Simulation summary

* NbOBr₂I (C2/m): LDA theoretical band gap 0.8 eV